DFT results

Q: What does r²SCAN+rVV10 give for the etch step (*Ge)(*Si)GeF2 + HF(g) → (*Si)GeF3 + *GeH (HF breaking the Ge-Ge back bond; once the site has reacted with 1 HF) on (100)-oriented Si0.5Ge0.5 with a 2×1 surface whose dimer atoms each carry one H (at the Ge that loses its 2.43 Å bond, starting from F at 1.75 and 1.77 Å, Si at 2.39 Å and Ge at 2.43 Å, 1.22 nm² surface cell) (remark: one random arrangement of the alloy)?
A: The Ge-F distance at the transition state (a bond that the reaction forms) is 1.94 Å, the Ge-H distance at the transition state (a bond that the reaction forms) is 1.78 Å, the F-H distance at the transition state (a bond that the reaction breaks) is 1.20 Å, the Ge-Ge distance at the transition state (a bond that the reaction breaks) is 3.02 Å and the lower bound on the transition state's imaginary frequency is 837 cm-1.